When Be8BPO6N4 (P2_1) is calculated with r2SCAN+rVV10, the enthalpy of formation is -2.3 eV/atom. We ran r2SCAN+rVV10 on MgSi4C4O (P-3m1) and found that its shear modulus μ is 177 GPa and its modulus of elasticity in tension is 413 GPa. We ran r2SCAN+U on alpha-MoMnO4 and found that its calculated direct band gap is 2.66 eV. When ordered PtSe0.5S0.5 (P-4) is calculated with HSE06 hybrid DFT, the average volume per atom is 18 A^3/atom. When GaCsTe2 (I4/mcm) is calculated with r2SCAN+rVV10, the bulk modulus B_0 is 21 GPa. When Na7Ba8AgTe8F8 (P-42m) is calculated with r2SCAN+rVV10, the magnetic moment per atom is 0.0 μ_B/atom. We ran r2SCAN meta-GGA on Sc4As3 (I-43d) and found that its magnetic moment per atom is 0.4 μ_B/atom. We ran r2SCANh on In2C3N6 (P312) and found that its calculated direct band gap is 2.44 eV, its density is 3.78 g cm⁻³ and its E_hull (compound itself excluded from the hull) is 25 meV/atom. When the (001) facet of AlNi4Mg12Ca2LiO20 (C2/m) (against: Si) is calculated with r2SCAN+U+rVV10, the semilocal IP is 4.39 eV and the semilocal EA is 0.57 eV. When LiMnO2 (I41/a) is calculated with r2SCAN+U, the shear modulus μ is 67 GPa and the modulus of elasticity in tension is 168 GPa. We ran r2SCAN meta-GGA on In5IrSm3 (P-62m) and found that its density is 9.04 g cm⁻³, its E_hull (compound itself excluded from the hull) is -22 meV/atom and its density of states at the Fermi energy is 0.38 per eV per atom. We ran r2SCAN meta-GGA on the (001) facet of Ta4Mg3O12F2 (P2_1/c) and found that its specific surface energy is 1.1 J/m^2. When WMg2Sr4TeO12 (R-3) is calculated with HSE06 hybrid DFT, the calculated electronic band gap is 4.7 eV. When ZnCu2SiSe3S (Cm) is calculated with r2SCAN meta-GGA, the calculated electronic band gap is 1.0 eV. We ran r2SCAN+rVV10 on the (114) facet of Li2KSbTe4 (I-42m) and found that its specific surface energy is 0.4 J/m^2. We ran r2SCAN meta-GGA on CuErO2 (P6_3/mmc) and found that its energy of the self-trapped hole level above the valence band maximum is 0.96 eV and its self-trapping energy for holes is 0.23 eV. We ran r2SCAN meta-GGA on Mo6HfTl8O24 (C2/m) and found that its magnetic moment per atom is 0.0 μ_B/atom. When Cu2Ti5O11 (P-1) is calculated with r2SCANh, the enthalpy of formation is -2.8 eV/atom. We ran HSE06 hybrid DFT on TiO2 (C2/m) and found that its calculated electronic band gap is 3.8 eV. In the lab, TiO2 (phase not stated) shows a band gap of 3.0 eV (298 K). When CsTa16C8P4Se8 (P3m1) is calculated with r2SCAN meta-GGA, the bulk modulus B_0 is 63 GPa. We ran HSE06 hybrid DFT on Mg3CdSe4 (I-42m) and found that its calculated direct band gap is 3.08 eV. We ran r2SCAN meta-GGA on the (211) facet of Ti4Sr4O11 (Amm2) and found that its specific surface energy is 1.2 J/m^2. We ran r2SCAN meta-GGA on ZrGe (Fm-3m) and found that its average formation energy E_f for a vacancy set is 2.88 eV. When the (01-15) facet of Zn2Mg9As4Te5 (R-3m) is calculated with r2SCAN+rVV10, the specific surface energy is 0.6 J/m^2. When Ti9C6Sb2Cl4 (C2/m) is calculated with r2SCAN meta-GGA, the average volume per atom is 14 A^3/atom. When Sc6Rb2Se6S3 (P-31m) is calculated with r2SCAN meta-GGA, the bulk modulus B_0 is 36 GPa. When a dilute Te impurity in beta-Ta3Ge is calculated with r2SCAN meta-GGA, the enthalpy of solution of Te substituting for Ge is 0.57 eV, the enthalpy of solution of Te substituting for Ge at the solubility limit is 1.38 eV, the ΔV per Te-for-Ge substitution is 6.9 Å^3 and the solute–vacancy binding energy of Te substituting for Ge is 0.96 eV. We ran r2SCAN meta-GGA on In6WO12 (R-3) and found that its enthalpy of formation is -1.9 eV/atom. We ran HSE06 with spin-orbit coupling on orthorhombic ZnCu2SiSe4 and found that its calculated electronic band gap is 1.6 eV. When ZnCu2SiSe4 (Pmn21) is measured, the band gap is 2.2 eV (wurtz-stannite, 300 K, indirect). When orthorhombic perovskite AlScO3 is calculated with evGW0 from r2SCAN, the E_g^dir (evGW₀) is 8.33 eV. We ran r2SCAN meta-GGA on K2PdSi5S12 (I4/mcm) and found that its average volume per atom is 28 A^3/atom. We ran r2SCAN meta-GGA on Ta2SiB2 (Pmmn) and found that its magnetic moment per atom is 0.0 μ_B/atom.